When the CrB-type NiB(100) surface (8.7 Å film) is calculated with DFT (PBEsol), the E_surf is 2.7 J m-2.
When TiWAl₂Sn₂ (space group Cc) is calculated with PBEsol+SOC (remark: doubtful: it includes the strain energy of another functional's geometry), the formation enthalpy is 0.0 eV/atom.
We ran DFT (PBEsol) on Al₂AsP (space group P2₁/m) (remark: doubtful) and found that its effective mass of electrons is 0.18 m_0.
We ran optB88-vdW on the SnGeSeTe(11-20) surface (space group R3m) (6.3 Å film) and found that its theoretical minimum direct band gap is 0.892 eV.